## GeSi3C (space group R-3m, rhombohedral), (11-20) surface plane, 3.6 Å film
PET-OMat-S (machine-learned potential) results
surface energy per unit area: 0.8 J/m2

## PtScY (space group P-62m, hexagonal), (10-10) surface plane, 12.2 Å film
PET-OMAD-S (machine-learned potential) results
surface energy per unit area: 1.2 J/m2

## CdCu2GeS3Se (space group Cm, monoclinic), (0 1 0) surface plane, 3.9 Å film
r²SCAN results
surface energy per unit area: 0.5 J/m2

## IrP2 (space group P21/c), (010) surface, 8.7 Å film
PBEsol results
surface energy per unit area: 2.0 J/m2

## Sn4AuNi (space group P21/c, monoclinic), (0 0 1) surface plane, 9.9 Å film
PBEsol results
surface energy per unit area: 0.5 J/m2

## Cd3HgZnS5 (space group R3m), (11-20) surface, 8.1 Å film
PBEsol results
surface energy per unit area: 0.4 J/m2

## InNb8 (space group I4/mmm, tetragonal), (1 0 0) surface plane, 19.7 Å film
PET-OMAD-S (machine-learned potential) results
surface energy per unit area: 2.5 J/m2

## Ga5Co2Ba (space group Immm, orthorhombic), (1 0 0) surface plane, 10.1 Å film
HSE06 results
remark: doubtful: it includes the strain energy of another functional's geometry
surface energy per unit area: 1.2 J/m2

## Ni2Co6Fe (space group Immm, orthorhombic), (0 1 0) surface plane, 11.0 Å film
EAM (force field) results
surface energy per unit area: 2.2 J/m2

## BiAu2Mg (space group P4/mmm, tetragonal), (1 1 0) surface plane, 7.3 Å film
HSE06 results
remark: doubtful: it includes the strain energy of another functional's geometry
surface energy per unit area: 0.6 J/m2

## NpS2 (space group P4/nmm), (001) surface, 7.5 Å film
PBEsol+SOC results
surface energy per unit area: 0.6 J/m2

## Mg2GeSiO6 (space group P21/c, monoclinic), (0 1 0) surface plane, 5.0 Å film
PBEsol results
surface energy per unit area: 1.3 J/m2

## SnGaPt2Ca (space group P4/nmm, tetragonal), (1 0 1) surface plane, 7.9 Å film
r2SCAN+SOC results
remark: doubtful: it includes the strain energy of another functional's geometry
surface energy per unit area: 0.9 J/m2

## Pd4Te (space group P-421c, tetragonal), (0 0 1) surface plane, 14.4 Å film
r²SCAN results
surface energy per unit area: 1.1 J/m2

## HfPo (space group P63/mmc, hexagonal), (11-20) surface plane, 9.3 Å film
r²SCAN results
surface energy per unit area: 0.6 J/m2

## Pd6SiSb2 (space group P-62m), (10-10) surface, 6.0 Å film
HSE06 results
remark: doubtful: it includes the strain energy of another functional's geometry
surface energy per unit area: 0.9 J/m2